Computed values

r2SCAN+rVV10 with HSE06 band edges gives Be on Al's site in CuAlBr4 [P-42c] (remark: further charges may be stable) an unpaired electron count at charge 0 of 1 and an unpaired electron count at charge -1 of 0.00.
r2SCAN with HSE06 band edges gives Fe on Mg's site in Ba3MgTa2O9 [P-3m1] (remark: further charges may be stable) an unpaired electron count at charge +3 of 3, an unpaired electron count at charge +1 of 5, an unpaired electron count at charge 0 of 4 and an unpaired electron count at charge -1 of 3.
r2SCAN with HSE06 band edges predicts that a C-for-O substitution (C_O) in boron suboxide (B6O) [R-3m] (remark: further charges may be stable) has an unpaired electron count at charge 0 of 0.00 and an unpaired electron count at charge -1 of 1.
r2SCAN with HSE06 band edges predicts that Li on Zn's site in MgZn2O3 [Imm2] (remark: further charges may be stable) has an unpaired electron count at charge 0 of 1 and an unpaired electron count at charge -1 of 0.00.
r2SCAN with HSE06 band edges predicts that a vanadium-site vacancy (v_V) in copper vanadium selenide (Cu3VSe4) [P-43m] (remark: further charges may be stable) has an unpaired electron count at charge +1 of 0.00, an unpaired electron count at charge 0 of 1, an unpaired electron count at charge -1 of 2 and an unpaired electron count at charge -2 of 3.
r2SCAN with HSE06 band edges predicts that N vacancy in Ba2MgC6O6N6 [R-3] (remark: further charges may be stable) has an unpaired electron count at charge +1 of 0.00, an unpaired electron count at charge 0 of 1 and an unpaired electron count at charge -1 of 0.00.
r2SCAN with HSE06 band edges predicts that a Cl-for-O substitution (Cl_O) in Al4SnO7 [Pmn2_1] (4b site (0.15, 0.2, 0.66)) (remark: further charges may be stable) has an unpaired electron count at charge +1 of 0.00 and an unpaired electron count at charge 0 of 1.
r2SCAN with HSE06 band edges predicts that Si on N's site in Ba2NH [R-3m] has an unpaired electron count at charge +2 of 1, an unpaired electron count at charge +1 of 0.00 and an unpaired electron count at charge -1 of 0.00.
r2SCAN with HSE06 band edges gives H at an interstitial site (H_i) in monazite-type strontium selenate an unpaired electron count at charge +1 of 0.00, an unpaired electron count at charge 0 of 1 and an unpaired electron count at charge -1 of 0.00.
r2SCAN with HSE06 band edges predicts that interstitial Mo in diamond cubic Si [Fd-3m] has an unpaired electron count at charge +1 of 1 and an unpaired electron count at charge 0 of 0.00.
r2SCAN+rVV10 with HSE06 band edges gives N on Se's site in TeSe5 [C2] (site 4c at 0.11 0.61 0.34) an unpaired electron count at charge 0 of 1 and an unpaired electron count at charge -1 of 0.00.
r2SCAN with HSE06 band edges predicts that a P-for-Si substitution (P_Si) in BaSr2MgSi2O8 [P-3m1] has an unpaired electron count at charge +1 of 0.00, an unpaired electron count at charge 0 of 1 and an unpaired electron count at charge -1 of 0.00.